{"compound": "gas-phase ligand exchange Ni(tmeda)Cl2 + SiH2I2 → Ni(tmeda)ClI + SiH2ClI", "system": "tmeda: tetramethylethylenediamine", "method": "r²SCAN-D4//ωB97X-D3(BJ)", "remark": "not checked against measurements", "298 K activation enthalpy for the triplet channel measured from the separated-reactant asymptote [kJ/mol]": 29.0}
{"compound": "gas-phase dissociation MoO₂Cl₂(thf) → MoO₂Cl(thf) + Cl", "system": "thf: tetrahydrofuran", "method": "r²SCAN-D4//ωB97X-D3(BJ)", "remark": "not checked against measurements", "bond dissociation energy D_0 [eV]": 3.62}
{"compound": "Mo_i in amorphous Ga₂O₃", "system": "charge +3, mean over cells' lowest sites", "method": "r2SCAN", "remark": "a learned potential made the glass; charge or spin leaves the guest in some cells", "total spin moment M_tot [μ_B]": 2}
{"compound": "low-density amorphous InGaZnO₄ (5.53 g/cm³)", "system": "O atom (bonded to 2 In, 1 Ga and 1 Zn; 3.47 Å from the defect) at an O vacancy with one H 2.7 Å away (charge -1; as H on metal; the missing O was bonded to 2 In and 1 Zn; the metals nearest to the vacant site are Zn at 1.7 Å, In at 1.7 Å, In at 2.3 Å, Zn at 3.2 Å and In at 3.3 Å)", "method": "r2SCAN", "remark": "such values missed their lab check; a learned potential made the glass; metals trap two of the electrons, and in HSE06 such forms are almost never as stable as charge +1", "¹⁷O quadrupole coupling constant (C_Q) [MHz]": -3.11, "EFG asymmetry parameter η": 0.84}
{"compound": "reaction Ni(CH2CHCH2)(Cp)* → Ni(cyclo[CCHCHCHCH])(CH2CHCH2)* + H* on Al/Ni-terminated NiAl(110) precovered with 12.8 Al per nm²", "system": "0.94 nm² cell", "method": "harmonic transition-state theory on optB88-vdW//rev-vdW-DF2", "remark": "the same calculation in rev-vdW-DF2 missed its lab check on clean surfaces' barriers; the surface itself rearranges; an adsorbate's ring lies on the surface, and has nearly left its metal; an adsorbed state may be short-lived; a lower path, on which other bonds change too, may exist", "log₁₀(k_−1/s⁻¹), reverse step, per site with θ = 1 for each reacting adsorbate, T = 300 °C": -6.9}
{"compound": "gaseous Al(OH)(Me-amd)2", "system": "name: bis(N,N'-dimethylacetamidinato)(hydroxo)aluminium", "method": "r²SCAN-D4//ωB97X-D3(BJ)", "remark": "not checked against measurements", "IE_v [eV]": 6.90, "adiabatic ionisation potential (AIP) [eV]": 6.83}
{"compound": "WSe2", "system": "recoiling W atom, 2H polytype, bonded to 6 Se, 150-atom cell at 0 K, at r2SCAN+rVV10's lattice, kicked about 3° off [0001], 48° from pointing at a bonded neighbour, on a line that passes 0.2 Å from the Se atom 4.9 Å ahead, one trajectory after a recoil of 17.2 eV", "method": "PBEsol on r²SCAN geometries", "remark": "not checked against measurements", "excess potential energy ΔE_pot over the pristine lattice at the trajectory's highest-energy snapshot [eV]": 13.27}
{"compound": "O-precovered Ir(111) (7.4 O per nm²) with adsorbed Ir(CH₂CHCH₂)(CO)₃", "system": "1.61 nm² cell", "method": "rev-vdW-DF2", "remark": "a ligand is bound by another atom than usual; an adsorbed state may be short-lived", "shortest iridium-iridium bond from adsorbate to surface [angstrom]": 2.69, "shortest C–Ir bond length between adsorbate and surface [angstrom]": 1.98, "longest Ir-C bond length in the adsorbate [angstrom]": 2.27, "largest C-C bond length inside the adsorbate [angstrom]": 1.43, "longest C-O bond length in the adsorbate [angstrom]": 1.23, "Ir–O bond length in the adsorbate [angstrom]": 2.36}